Q: What does r²SCAN+rVV10 give for the (010) surface of La6GeTe5 (C2/m) (13.5 Å film)?
A: The theoretical band gap is 0.00 eV.

Q: What does DFT (PBEsol) give for the (11-20) surface of AuSnBi (P3m1) (6.3 Å film)?
A: The theoretical band gap is 0.00 eV.

Q: What does HSE06 hybrid DFT give for a (100) slab of LaRhPdIn2 (P4/nmm) (9.1 Å thick film)?
A: The theoretical band gap is 0.00 eV.

Task: estimate the HSE06 hybrid DFT result for a (110) slab of Hf3Te (I-4) (7.9 Å thick film).
Answer: theoretical band gap 0.00 eV

Task: estimate the HSE06 hybrid DFT result for Mg2Cd3STe4 (Imm2).
Answer: theoretical band gap 1.78 eV

Task: estimate the DD-RSH-CAM result for Ca2PdPtO6 (P312).
Answer: theoretical band gap 4.60 eV

Q: What does HSE06 hybrid DFT give for Ca3Ag2Zn (Cmmm)?
A: The theoretical band gap is 0.00 eV.

Q: What does HSE06 hybrid DFT give for a (110) slab of Fr2NbBr6 (Fm-3m) (3.8 Å thick film)?
A: The theoretical band gap is 0.00 eV.

Q: What does HSE06 hybrid DFT give for the (0001) surface of Ni2ZnAl2 (P-3m1) (14.6 Å film)?
A: The theoretical band gap is 0.00 eV.

Q: What does B1WC give for Ga2ScAlO6 (R3)?
A: The theoretical band gap is 5.45 eV.

Q: What does r²SCAN+SOC give for a (100) slab of Pd3Au (I4/mmm) (7.9 Å thick film)?
A: The theoretical band gap is 0.00 eV.

Task: estimate the r2SCAN meta-GGA result for Pt2S3Se (P2/m).
Answer: theoretical band gap 0.64 eV

Q: What does HSE06 hybrid DFT give for Mg4AlSn (P4/mmm)?
A: The theoretical band gap is 0.00 eV.

Task: estimate the r2SCAN meta-GGA result for Sr6Co2C6P5N (Pm).
Answer: theoretical band gap 0.57 eV

Q: What does HSE06 hybrid DFT give for the (101) surface of IrRh4In5 (P4/mmm) (12.2 Å film)?
A: The theoretical band gap is 0.00 eV.

Task: estimate the DFT (PBEsol) result for a (010) slab of LaCrS3 (Pnma) (3.8 Å thick film).
Answer: theoretical band gap 0.00 eV